1. intermetallic YRh2Bi (P4/mmm, #123): r²SCAN Rh-projected spin moment magnitude from a calculation with spin-orbit coupling 0.19 μB, total spin magnetic moment with spin-orbit coupling 0.36 μB per formula unit